Formula  Symmetry  Case  Functional  Remark  Result
InGaZnO4 (amorphous, low density, 5.53 g/cm³)  -  O atom (bonded to 2 In and 2 Zn; 3.53 Å from the defect) at an O vacancy with one H 2.7 Å away (charge -1; as H on metal; the missing O was bonded to 1 Ga and 2 Zn; the metals nearest to the vacant site are Ga at 1.4 Å, Zn at 1.8 Å, Ga at 2.9 Å, Zn at 3.4 Å and Ga at 3.7 Å)  HSE06 on r2SCAN geometries  such values missed their lab check; a learned potential made the glass; metals trap two of the electrons, and in HSE06 such forms are almost never as stable as charge +1  quadrupole coupling C_Q of ¹⁷O -3.62 MHz
hydroxylated m-HfO2(-111) with 2.3 terminal OH, 2.3 bridging OH and 2.3 H2O per nm²  -  surface O atom (bonded to H and Hf, and to Ga of the adsorbate; level with the adsorbate-free surface's top heavy atom) beside the adsorbed product of the step O-H* + GaMe3 → O-GaMe2* + CH4, at a coverage of 0.76/nm²  PBEsol ΔSCF on r2SCAN+rVV10 geometries  its lab check passed, but had no case like this; the product may have lower forms  core-level O 1s binding energy (from the vacuum level of the adsorbate-free surface, calibrated to one measured line) 536.42 eV; core-level O 1s binding-energy shift (relative to the substrate's own line) 1.53 eV
individual Cs atom on a free-standing 1H-MoSe2 membrane with a hole of one Mo atom and the six Se atoms bonded to it  -  -  HSE06+rVV10 on r2SCAN+rVV10 geometries  the same calculation in r2SCAN+rVV10 missed its lab check; the empty opening is metastable  binding energy (at its deepest site, against the free atom, positive if bound) 3.55 eV; energy relative to the free atom (at the transition state for passing through) -2.49 eV; energy relative to an adatom on the pristine sheet (at its deepest site) -1.74 eV; energy relative to an adatom on the pristine sheet (at the transition state for passing through) -0.67 eV
ordered Hf0.5Zr0.5O2  Pc, #7  nitrogen dopant on an oxygen site, at an O site coordinated by 2 Hf and 2 Zr (mean distance 2.19 Å), magnetic moment 0 μB in charge state +7 and 1 μB in charge state +6, metastable configuration in charge state +6  HISS + one-dimensional multiphonon theory with HSE06 coupling  it has rearranged away from the named sites; one charge is never the lowest (negative U); an unsure charge correction; a lower structure may be missing; from an extrapolated curve; such values missed their lab check badly, and real capture can be far faster  direct multiphonon capture cross-section at 300 K (electron capture at charge +7) 2e-15 cm²
the aqueous cleavage of the Ga-N bond of Ga(OH)2(H2O)-NHGa(OH)2(H2O) (a cluster model of GaN) by acetic acid  -  3 further explicit waters, etchant at 1 mol/L, a path on which the metal first binds the new group  LC-ωPBE-D3(BJ)/SMD//B3LYP-D4  this method missed its lab check; includes the metal's uptake of water; the metal may hold too few waters; forms with a further bridge, which can be much lower, were left out  Gibbs energy of the intermediate relative to the separated reactants (with the bond whole and a new group other than water on the metal, 25 °C) -17.2 kJ/mol
Nb_2 on clean NiAl(110)  -  minimum-energy surface-parallel geometry  r2SCAN+rVV10  -  shortest Nb-Nb distance within the cluster 2.17 Å; shortest distance to a surface Ni atom 2.50 Å; net Bader charge on the cluster 0.09 e; net Hirshfeld spin moment on the cluster 0.0 μB; adhesion energy against the free cluster frozen in this shape (positive if bound) 6.29 eV
(2×1)-reconstructed silicon (100) surface with one bromine atom bonded to each dimer atom  -  one impact of a neutral 75 eV Ar atom, θ = 0°, impact point 0.1 Å from the topmost atom, Br, trajectory 0.10 Å from Br sitting 2.1 Å above the top and 0.70 Å from top-level Si, T = 0 K  r2SCAN+rVV10 on r2SCAN geometries  not checked against measurements; the slab is thin for this impact; not converged with the k-mesh; one trajectory, not a mean  lasting energy change (of the relaxed slab and whatever left it, at rest, over the untouched slab and the free projectile) 16.55 eV
rhombohedral barium titanate  -  tin dopant on a titanium site, μi = μi(pure element) for every species  rev-vdW-DF2 with HSE06 band edges  not checked against measurements  formation energy with Fermi level in mid gap 4.76 eV; most stable charge with Fermi level in mid gap 0.00 e
amorphous In-Ga-O with In:Ga = 2:1  -  O atom (neighbours Ga at 1.92 Å (which has 5 O), In at 2.09 Å (5 O), In at 2.18 Å (6 O)), sample 4, generated by quenching, no defect introduced, smeared by 1 eV, energy axis anchored to the peak position measured for ZnO  LAK with a full core hole on r2SCAN geometries  not checked against measurements; a learned potential made the glass  peak cross-section of the O K-edge absorption (1st of 2 peaks) 0.79 Mb; peak cross-section of the O K-edge absorption (2nd of 2 peaks) 0.96 Mb
amorphous Zr2Al2O7  -  reaction Zr-O + NH3 → Zr-NH2 + H-O of one molecule with one Zr-O bond, at one 2.03 Å bond picked for a low transition state and for a low product, with the attacked Zr bonded to 7 O, and the leaving O to 1 Al and 2 Zr at angles of 104° and 129° to the bond  r2SCAN on r2SCAN+rVV10 geometries  the same calculation in r2SCAN+rVV10 missed its lab check on reaction energies; a learned potential made the glass; other bonds change too; the search is unsure in glasses with a metal; the attacked bond doesn't fully break  reaction energy (from the free gas and the empty glass, negative if favourable) 0.92 eV
reaction Ru(C2H5)Cp(CO)2* → Ru(C2H4)Cp(CO)2* + H* on Ru(10-15) precovered with 11.8 H per nm²  -  surface cell area 1.69 nm²  optB88-vdW//rev-vdW-DF2  the same calculation in rev-vdW-DF2 missed its lab check on clean surfaces' barriers; the barrier may be too high, as the path starts above the reactants' lowest state  activation barrier from the adsorbed reactant 1.45 eV; energy of the transition state relative to the gas-phase reactant -0.45 eV
dissociation of SiBrI3* into SiI3* and Br* on Si-terminated hexagonal MoSi2(10-11)  -  -  optB88-vdW//rev-vdW-DF2  not checked against measurements; the surface itself rearranges; an adsorbate has partly split  reaction energy (each species adsorbed separately) -1.39 eV